Computed values

Task: estimate the DFT-r2SCAN result for CaNi<sub>2</sub>RuO<sub>6</sub> (R3).
Answer: ⟨μ<sub>spin</sub>(Ru)⟩ including induced moments 2.67 μB

Q: What does DFT-r2SCAN give for NbV2Fe3 (P4/mmm)?
A: The ⟨μ<sub>spin</sub>(V)⟩ including induced moments is 1.49 μB.

Task: estimate the DFT-r2SCAN result for Sm<sub>3</sub>ReO<sub>7</sub> (Amm2).
Answer: ⟨μ<sub>spin</sub>(Re)⟩ including induced moments 1.78 μB

Q: What does r2SCAN+U give for CoGe<sub>2</sub>F<sub>6</sub> (C2/c)?
A: The ⟨μ<sub>spin</sub>(Co)⟩ including induced moments is 3 μB.